First-principles data

formula & system & theory & remark & shortest axis of the pseudocubic unit cell [Å] & intermediate edge length of the pseudocubic cell [Å] & largest of the three pseudocubic cell lengths [Å] \\
\hline
aluminum-doped HfO2, monoclinic P21/c polymorph, 12.5% cation-site substitution, 3.12% of O sites vacant as compensation & fully relaxed Hf28Al4O62 supercell, one special quasi-random structure & r2SCAN+rVV10 & not checked against measurements & 5.023 & 5.143 & 5.202 \\